We ran r2SCAN+rVV10 on RaBa(O2)2 in C2/m, no. 12 and found that its theoretical energy band gap is 2.81 eV.
When Y2Ti3O7S2 in Amm2, no. 38 is calculated with HSE06 hybrid DFT, the theoretical energy band gap is 1.79 eV.
We ran r2SCAN meta-GGA on Hf3Hg4C2 in P-3m1, no. 164 and found that its theoretical energy band gap is 0.00 eV.
We ran HSE06 hybrid DFT on AgTiNbO5 in P21/m, no. 11 and found that its theoretical energy band gap is 3.60 eV.
We ran HSE06 hybrid DFT on Sr4BeSb2Te2 in Pccm, no. 49 and found that its theoretical energy band gap is 0.96 eV.
We ran HSE06 hybrid DFT on Pb2HfO6 in P21/c, no. 14 and found that its theoretical energy band gap is 1.94 eV.
When Sr2BN2F in Pnma, no. 62 is calculated with HSE06 hybrid DFT, the theoretical energy band gap is 3.63 eV.
We ran HSE06 hybrid DFT on Pb2O3 in P21/c and found that its theoretical energy band gap is 1.85 eV.
We ran r2SCAN meta-GGA on D03 Fe3Ge and found that its theoretical energy band gap is 0.00 eV.
We ran r2SCAN+rVV10 on Cu3Ga4Se8 in P-4, no. 81 and found that its theoretical energy band gap is 0.00 eV.
We ran vdW-DF-cx on NaBa2TcO6 in Fm-3m and found that its theoretical energy band gap is 1.23 eV.
We ran HSE06 hybrid DFT on ZrSnO4 in Cmmm, no. 65 and found that its theoretical energy band gap is 3.89 eV.